First-principles data

According to PBEsol on HSE06 geometries, a regular Si-Si bond with added H (charge 0; spin moment 1 μB; 0.5 Å into the Si from the interface; nearest its centre are Si at 0.7 Å, O at 1.3 Å and O at 1.9 Å) in a stack of SiO2/Si(001) stack (structure 3) (remark: atoms' shifts narrowly missed their lab check; one small model of the interface; the passivant doesn't stay bonded at the defect; the named bond stays whole, and another breaks) has an initial-state O 1s binding-energy shift caused by the defect (one atom 3.4 Å from the defect's centre) of -0.02 eV, an initial-state Si 2p binding-energy shift caused by the defect (one atom 3.5 Å from the defect's centre) of 0.08 eV, an initial-state O 1s binding-energy shift caused by the defect (one atom 3.7 Å from the defect's centre) of 0.06 eV, an initial-state O 1s binding-energy shift caused by the defect (one atom 3.9 Å from the defect's centre) of 0.03 eV, an initial-state Si 2p binding-energy shift caused by the defect (one atom 4.0 Å from the defect's centre) of 0.09 eV and an initial-state Si 2p binding-energy shift caused by the defect (one atom 4.2 Å from the defect's centre) of -0.46 eV.